crystal & space group & system & theory & remark & result \\
\hline
reaction of Sn(CH$_{3}$)$_{2}$(OH)-OSn(OH)$_{2}$CH$_{3}$ with OH⁻ in water breaking the Sn-O bond (cluster model of a tin-oxo resist) & - & microsolvated by 3 additional H2O, c(etchant) = 1 mol/L, bond hydrolysis & LC-ωPBE-D3(BJ)/SMD//B3LYP-D4 & this method missed its lab check; no saddle was found, so a constrained structure stands in for it; includes the metal's uptake of water; the metal may hold too few waters; forms with a further bridge, which can be much lower, were left out & activation free energy ΔG‡ for breaking the Sn-O bond at 25 °C (referenced to infinitely separated reactants) -9.1 kJ/mol \\
vacuum-separated Hf$_{0.5}$Zr$_{0.5}$O$_{2}$ (001) slab containing 6 cation layers and constructed from the monoclinic structure (space group P21/c) & - & Hf and Zr in alternate planes, 2×1 cell, bare, doped with 1 Ge for Hf per 53 Å² cell, dopants in the outermost cation layer at the face with the lower vacuum level before doping & one-shot HSE06 on r2SCAN+rVV10 orbitals and geometries & not checked against measurements; includes a lasting rearrangement of the host & solution energy (rutile GeO$_{2}$ consumed, monoclinic HfO$_{2}$ formed) -0.593 eV per Ge \\
HfF$_{4}$(100) carrying one additional HfF$_{4}$ formula unit & - & reaction Hf* + 4 F* + 3 HCOOH(g) → HfF(HCOO)3(g) + 3 HF(g) at the added Hf atom (originally bonded to 6 F), periodic surface cell, 1.52 nm² in area & HSE06-D3(BJ)//r2SCAN+rVV10 & r2SCAN+rVV10 missed its lab check on which materials etch & total reaction energy per atom removed 2.17 eV \\
amorphous Ga2O3 & - & Ga atom (bonded to 4 O; 3.81 Å from the defect) at interstitial H (charge -1; as H on metal; nearest metals Ga at 1.6 Å, Ga at 1.8 Å, Ga at 3.3 Å, Ga at 3.3 Å and Ga at 3.4 Å) & HSE06 on r2SCAN geometries & such values missed their lab check; a learned potential made the glass; usually not the lowest form at this charge & C_Q (e²qQ/h) of ⁷¹Ga 13.9 MHz \\
hydroxylated anatase TiO2(001), with 4.7 terminal OH per nm² & - & N atom (bonded to 2 C, and to Ti of the surface) of intact adsorbed imidazole, coverage 0.78 per nm² & PBEsol ΔSCF on r2SCAN+rVV10 geometries & the real surface's full reconstruction is left out & E$_{B}$(N 1s) (adsorbate-free surface E$_{vac}$ = 0, calibrated to one experimental line) 405.05 eV \\
*Hf(NH)F → *HfNF + *H on the Hf/N-terminated HfN(100) facet & - & - & RPBE//rev-vdW-DF2 & this method puts whole depositions too far uphill & reaction energy E$_{rxn}$, non-interacting separate adsorbates 0.32 eV \\
interstitial H in amorphous In-Sn-Zn oxide (In:Sn:Zn = 3:1:2) & - & mean over sites & HSE06 (relaxed in HSE06) & a learned potential made the glass; not checked against measurements & lowest single-step proton hopping barrier between O atoms, charge state +1 0.61 eV \\
silanol-terminated SiO$_{2}$(101) in the α-cristobalite structure, α$_{OH}$ = 4.9 OH/nm² (single silanols only) & - & reaction O-Hf(NEtMe)3* + H2S → O-Hf(NEtMe)2(SH)* + HNEtMe (co-reactant's ligand exchange; following O-H* + Hf(NEtMe)4 → O-Hf(NEtMe)3* + HNEtMe; the grafted Hf is bonded to one O and one OH of the surface), slab model with a 1.63 nm² lateral cell & ωB97M-V//r2SCAN+rVV10 & r2SCAN+rVV10 missed its lab check on barriers; a lower path may exist; the saddle may be that of another motion & forward barrier, highest climb from a minimum to a saddle point 0.53 eV; ΔE$_{TS}$ with reactants at infinite separation as reference 0.07 eV; back-reaction barrier (largest minimum-to-saddle climb) 0.73 eV \\
Nb$_{2}$O$_{5}$ glass & - & reaction Nb-O + HF → Nb-F + H-O of one molecule with one Nb-O bond, at a typical 1.9 Å bond making Nb–O–Nb angles of 106° and 131°, target Nb bonded to 6 O, leaving O to 3 Nb & r2SCAN on r2SCAN+rVV10 geometries & the same calculation in r2SCAN+rVV10 missed its lab check on reaction energies; a learned potential made the glass; the search is unsure in glasses with a metal; the attacked bond doesn't fully break & energy of the product minus that of the free molecule plus the empty glass 0.11 eV \\
β-Si$_{3}$N$_{4}$ & - & H–Ti complex ($\mathrm{H_{i}}$–$\mathrm{Ti_{Si}}$), spin-polarized, total moment 0 μB at charge state -1 and 1 μB at charge state -2 & HSE & such energies were too low in their lab check & vertical emission energy for radiative capture of an electron by the defect in charge state -1 0.44 eV; optical ionization energy (vertical) for electron detrapping from charge -2 1.99 eV; vertical emission energy for radiative capture of a hole by the defect in charge state -2 3.78 eV; vertical optical ionization energy, hole to the valence band, initial charge state -1 5.33 eV \\
amorphous Ga-Zn oxide (Ga:Zn = 1:5) & - & O atom (neighbours Zn at 1.95 Å (which has 3 O), Zn at 1.97 Å (4 O), Zn at 2.02 Å (4 O), Zn at 2.02 Å (4 O); 2.99 Å from the defect) at an O vacancy (charge 0; the missing O was bonded to 2 Ga and 1 Zn; nearest metals Ga at 1.5 Å, Ga at 1.5 Å, Zn at 2.1 Å, Zn at 3.0 Å and Zn at 3.4 Å), 1 eV broadening, energy scale calibrated to ZnO's measured peak & LAK with a full core hole on r2SCAN geometries & such values missed their lab check; a learned potential made the glass & leading-edge position of the O K-edge XAS at σ$_{abs}$ = 0.25 Mb 531.76 eV; intensity-weighted mean energy of the O K-edge absorption (528–548 eV) 538.73 eV; oxygen K-edge absorption peak energy (1st of 3 peaks) 534.7 eV; energy of the 2nd of 3 maxima in the oxygen K-edge X-ray absorption spectrum 537.1 eV; E$_{peak}$ (O K-edge absorption, peak 3 of 3) 543.2 eV \\
H-terminated Ge(110) (one H per surface Ge atom) & - & etch step (*Ge)(*GeH)2GeH + H2(g) → (*GeH)2GeH2 + *GeH (H2 breaking the Ge-Ge back bond), simulation box with 1.36 nm² in-plane area & transition-state theory on HSE06-D3(BJ)//r2SCAN+rVV10 with a ωB97M-V cluster correction & r2SCAN+rVV10 missed its lab check on barriers & decadic logarithm of the barrier-crossing frequency per vacant site in s⁻¹ from the gas at 1 Torr and 25 °C -40.0; decadic logarithm of the barrier-crossing frequency per vacant site in s⁻¹ from the gas at 1 Torr and 250 °C -20.7; decadic logarithm of the barrier-crossing frequency per vacant site in s⁻¹ from the gas at 1 Torr and 600 °C -10.4 \\
clean monoclinic ZrO$_{2}$(-111) & - & ordered monolayer of the carboxylic acid C13H23F3O2 (R-COOH → RCOO* + H*, R = 12,12,12-trifluorododecyl, H* on a surface anion) & r2SCAN+rVV10 on rev-vdW-DF2 geometries & this kind of calculation missed its lab check & energetically most favourable coverage on a per-molecule basis, of 2.25 and 4.51 2.25 molecules/nm² \\
amorphous indium zinc oxide with an atomic In:Zn ratio of 1:3 & - & O atom (bonded to 1 In and 3 Zn; 3.15 Å from the defect) at an O vacancy holding one H (charge +1; as H on metal; the missing O was bonded to 4 Zn; nearest metals Zn at 1.9 Å, Zn at 2.0 Å, Zn at 2.0 Å, Zn at 3.0 Å and Zn at 3.5 Å) & r²SCAN & such values missed their lab check; a learned potential made the glass & ¹⁷O QCC (C_Q) 2.09 MHz; η$_{Q}$ 0.55 \\
gaseous CuCl(NMe3) & - & name: chloro(trimethylamine)copper & binary-encounter-Bethe (BEB) theory on G0W0 levels//ωB97X-D3(BJ) & not checked against measurements & maximum total electron ionization cross section σ$_{max}$ 17.9 Å²; electron energy at which the ionization cross section peaks 88 eV \\
EI fragmentation Fe(CO)$_{4}$(N$_{2}$) + e⁻ → [N$_{2}$]⁺ + Fe(CO)$_{4}$ + 2e⁻ (gas phase) & - & - & ωB97M-V//ωB97X-D3(BJ) & the double hybrid and the other functionals disagree; a ground state's spin is unsure & thermodynamic threshold energy at 0 K 16.32 eV \\
clean c-TaN(100) with a distorted structure & - & C atom (bonded to H and 2 C, and to Ta of the surface; C-C 1.38 to 1.46 Å, C-surface Ta 2.74 Å; one of 2 alike) of intact adsorbed CoCp2, adsorbed at an areal density of 0.65/nm² & r2SCAN+rVV10 & the thin slab distorts; the surface is metastable, as it has a lower form; partly dissociated, with a bond stretched by over 18% & internuclear distance of the carbon-hydrogen bond 1.08 Å; height relative to the topmost heavy atom of the surface before adsorption 1.9 Å \\
WH$_{3}$(O)Cl + SiH$_{4}$ → WH$_{4}$(O) + SiH$_{3}$Cl (gas-phase ligand exchange) & - & - & r2SCAN-D4//ωB97X-D3(BJ) & not checked against measurements; the saddle lies below the separated products & ΔH‡(298 K) relative to separated reactants on the singlet surface 65.3 kJ/mol \\
WOF$_{4}$ + GeH$_{4}$ → WH(O)F$_{3}$ + GeH$_{3}$F (gas-phase ligand exchange) & - & - & transition-state theory with Eckart tunneling on PBE0-D3(BJ)//ωB97X-D3(BJ) & not checked against measurements & log10 of the high-pressure-limit rate constant (cm³ molecule⁻¹ s⁻¹) at 100 °C -28.5; log10 of the high-pressure-limit rate constant (cm³ molecule⁻¹ s⁻¹) at 200 °C -25.2; log10 of the high-pressure-limit rate constant (cm³ molecule⁻¹ s⁻¹) at 300 °C -23.1; log10 of the high-pressure-limit rate constant (cm³ molecule⁻¹ s⁻¹) at 400 °C -21.5 \\
AlSb & F-43m & C on Sb's site at the Al core of the 30° Shockley partial, Burgers vector 1/6⟨112⟩, line along ⟨110⟩, glide plane (111), core structure: glide set, with its core atoms paired along the line, one defect per 17.5 Å of line & r²SCAN & - & nearest-neighbor distance of C at the dislocation core, charge state -1 2.02 Å; Löwdin Q(C), core site, charge state -1 -1.03 e; lowest-energy site to core center distance (q = -1) 6.7 Å; excess Voronoi volume, in the undecorated dislocation core, of the lowest-energy site for defect charge -1 -2.4 % \\
amorphous Ga-Zn oxide (Ga:Zn = 5:1) & - & Ga atom (bonded to 4 O; 3.53 Å from the defect) at interstitial H (charge -1; as H on metal; nearest metals Zn at 1.7 Å, Ga at 1.7 Å, Ga at 2.6 Å, Ga at 2.6 Å and Ga at 3.3 Å) & r²SCAN & not checked against measurements; a learned potential made the glass; usually not the lowest form at this charge; without the cell's charged background, about 0.2 eV higher per unit of positive charge; with the core hole its sign may differ & Ga 1s binding energy shift in the initial-state approximation, relative to the Ga mean in the pristine film 0.10 eV; initial-state contribution to the Ga 1s binding energy shift, referenced to the same atom with no defect present -0.10 eV \\
gas-phase proton-transfer reaction Pt(CH$_{3}$)$_{2}$(CO)$_{2}$ + HI → Pt(CH$_{3}$)I(CO)$_{2}$ + CH$_{4}$ & - & - & ωB97X-D3(BJ) & - & ΔS‡ (298 K, 1 bar, singlet path, vs. separated reactants) -147.4 J/(mol K); ZPE(TS) − ΣZPE(isolated reactants) for the singlet path 1.7 kJ/mol \\
O/Al(100) at a coverage of 3.1 atoms/nm² & - & recoil ejection of O from the surface, PKA: outermost O with 3 O–Al bonds to the surface, E$_{PKA}$ = 10.07 eV, direction: outward normal, cell: 1.27 nm², temperature: 0 K, one trajectory & r2SCAN molecular dynamics & - & E$_{kin}$,⊥ of the O atom at 4.98 fs 8.89 eV; E$_{kin}$,⊥ of the O atom at 10.54 fs 6.30 eV; E$_{kin}$,⊥ of the O atom at 16.14 fs 4.18 eV; E$_{kin}$,⊥ of the O atom at 24.48 fs 2.76 eV; E$_{kin}$,⊥ of the O atom at 34.44 fs 1.97 eV; E$_{kin}$,⊥ of the O atom at 44.01 fs 1.52 eV \\
antipolar orthorhombic (Pbca) ZrO$_{2}$ co-doped with 3.12 cat.% Sr and 6.25 cat.% Ta & - & zero pressure, one Zr$_{29}$Ta$_{2}$SrO$_{64}$ SQS & HSE06 on r2SCAN+rVV10 geometries & not checked against measurements & total energy difference with respect to the polar Pca2_1 polymorph -7.8 meV per formula unit \\